Calculated properties

Within r2SCAN+rVV10, a freestanding Hf0.5Zr0.5O2 membrane with (011) faces and 8 cation layers, derived from the monoclinic P21/c polymorph (Hf and Zr in alternate planes, at -3% biaxial strain, bare) (remark: not checked against measurements) is found to have an average bond length of 2-fold coordinated O at the surface with the lower vacuum level of 1.99 Å, an average Bader charge of O bonded to 2 cations at the surface with the lower vacuum level of -1.24 e, an average bond length of 3-fold coordinated O at the surface with the lower vacuum level of 2.11 Å and an average Bader charge of O bonded to 3 cations at the surface with the lower vacuum level of -1.32 e.